First-principles data

- MgSc2HfO (space group P4/mmm, no. 123): MACE-MPA-0 (machine-learned potential) single-crystal elastic constant C44 69.79 GPa, Poisson's ratio from the Hill-averaged bulk and shear moduli 0.268, polycrystalline longitudinal sound velocity 5.531 km s⁻¹, transverse acoustic velocity vT in polycrystalline form 3.114 km s⁻¹, θD^el 390.9 K
- Pt4GeTe5 (space group R-3m, no. 166): PET-OMat-S (machine-learned potential) single-crystal elastic constant C44 59.52 GPa, Poisson's ratio from the Hill-averaged bulk and shear moduli 0.341, polycrystalline longitudinal sound velocity 3.479 km s⁻¹, transverse acoustic velocity vT in polycrystalline form 1.708 km s⁻¹, θD^el 202.2 K
- CsTlHg2Sb2 (space group P-3m1): vdW-DF2 single-crystal elastic constant C44 8.69 GPa, Poisson's ratio from the Hill-averaged bulk and shear moduli 0.285, polycrystalline longitudinal sound velocity 2.145 km s⁻¹, transverse acoustic velocity vT in polycrystalline form 1.177 km s⁻¹, θD^el 112.8 K
- GdScP2 (space group R-3m, no. 166): MACE-MPA-0 (machine-learned potential) single-crystal elastic constant C44 72.50 GPa, Poisson's ratio from the Hill-averaged bulk and shear moduli 0.206, polycrystalline longitudinal sound velocity 5.740 km s⁻¹, transverse acoustic velocity vT in polycrystalline form 3.491 km s⁻¹, θD^el 416.0 K